First-principles data

formula	system	method	remark	energy of the pre-reaction complex relative to the gas-phase molecule and the bare glass [eV]
BPSG oxide with atomic ratios B/Si = 3/14 and P/Si = 2/14 (simulation cell Si28B6P4O75)	reaction P=O + H2O → P(OH)-OH of one molecule with one P=O bond, at one 1.45 Å bond picked as typical, with the attacked P bonded to O at 1.45, O at 1.57, O at 1.57 and O at 1.58 Å, and the double bond's O to P at 1.45 Å, the 2nd of 2 such	r2SCAN on r2SCAN+rVV10 geometries	not checked against measurements; the glass is a bond-switching model	-0.62
CH2-bridged OSG (SiCOH) with CH2 at 25% of the bridging sites (modeled as Si32C16O48H32)	reaction Si-O + HCl → Si-Cl + H-O of one molecule with one Si-O bond, scissile bond of 1.63 Å chosen to give a low-energy transition structure, attacked Si center bearing 2 O and 2 C, departing O 2-fold coordinated by Si with a bond angle of 134°	rev-vdW-DF2 on r2SCAN+rVV10 geometries	not checked against measurements; the glass is a bond-switching model	-0.45
SiO2 with an amorphous structure	reaction Si-O + H2S → Si-SH + H-O of one molecule with one Si-O bond, a single typical 1.62 Å bond between the attacked Si (bound to 4 O) and the leaving O (bound to 2 Si, bond angle 128°)	r2SCAN on r2SCAN+rVV10 geometries	not checked against measurements; a learned potential made the glass	0.83
amorphous phosphosilicate with a 1:8 phosphorus-to-silicon atom ratio (represented by Si32P4O74)	reaction P=O + HF → P(F)-OH of one molecule with one P=O bond, representative site with d(P=O) = 1.45 Å, nearest-neighbour O at 1.45, 1.57, 1.57 and 1.58 Å from the attacked P, =O atom bound to 1 P	r2SCAN+rVV10	not checked against measurements; the glass is a bond-switching model	-0.80
hydrogenated amorphous silicon nitride (a-SiN:H, 20 at.% H, Si44N62H26 supercell)	reaction Si-N + H2 → Si-H + H-N of one molecule with one Si-N bond, a single typical 1.8 Å bond between the attacked Si (bound to 4 N) and the leaving N (bound to 3 Si, angles to the bond 113° and 140°)	PBE0-D3(BJ) on r2SCAN+rVV10 geometries	not checked against measurements; the glass is a bond-switching model	0.00
non-crystalline SiO2 with 1 mol of OH per 6 mol of Si (simulation cell Si36O75H6)	reaction Si-O + H2 → Si-H + H-O of one molecule with one Si-O bond, single 1.64 Å bond picked for low TS energy, attacked Si 4-fold coordinated by O, leaving O 2-fold coordinated by Si, bond angle at that O 120°	r2SCAN+rVV10	not checked against measurements; the glass is a bond-switching model	-0.13
GeS2 with an amorphous structure	reaction S-S + HF → S-F + H-S of one molecule with one S-S bond, at one 2.05 Å bond picked for a low transition state and as typical, with the attacked S bonded to 1 S and 1 Ge, and the leaving S to 1 S and 1 Ge at an angle of 100° to the bond	rev-vdW-DF2 on r2SCAN+rVV10 geometries	not checked against measurements; a learned potential made the glass	-0.32
Al2O3 with an amorphous structure	reaction Al-O + NH3 → Al-NH2 + H-O of one molecule with one Al-O bond, a single typical 1.82 Å bond between the attacked Al (bound to 5 O) and the leaving O (bound to 3 Al, angles to the bond 118° and 132°)	r2SCAN on r2SCAN+rVV10 geometries	not checked against measurements; a learned potential made the glass; other bonds change too; the search is unsure in glasses with a metal	2.02
CaMgSi2O6 with an amorphous structure	reaction Ca-O + H2O → Ca-OH + H-O of one molecule with one Ca-O bond, at one 2.24 Å bond picked for a low transition state, with the attacked Ca bonded to 5 O, and the leaving O to 1 Si, 1 Mg and 1 Ca at angles of 99° and 107° to the bond	PBE0-D3(BJ) on r2SCAN+rVV10 geometries	not checked against measurements; a learned potential made the glass; other bonds change too; the search is unsure in glasses with a metal	-0.77
amorphous sp² network of BN	reaction B-N + HF → B-F + H-N of one molecule with one B-N bond, a single typical 1.46 Å bond between the attacked B (bound to 3 N) and the leaving N (bound to 3 B, angles to the bond 121° and 129°)	r2SCAN+rVV10	not checked against measurements; the glass is a bond-switching model	-0.56
Si27C18O45H54 model of porous organosilicate glass (SiCOH) with two methyls for every three silicon atoms	reaction Si-O + H2O → Si-OH + H-O of one molecule with one Si-O bond, single 1.61 Å bond picked for low TS energy, attacked Si 4-fold coordinated by O, leaving O 2-fold coordinated by Si, bond angle at that O 133°	r2SCAN+rVV10	not checked against measurements; the glass is a bond-switching model	-0.41
organosilicate glass (SiCOH) with one methyl group to each Si (modelled as Si22C22O33H66)	reaction Si-CH3 + H2 → Si-H + CH4 of one molecule with one Si-CH3 bond, at one 1.85 Å bond picked for a low product, with the attacked Si bonded to 3 O and 1 C, and the leaving C to 3 H and 1 Si at angles of 110°, 110° and 113° to the bond	rev-vdW-DF2 on r2SCAN+rVV10 geometries	not checked against measurements; the glass is a bond-switching model	0.08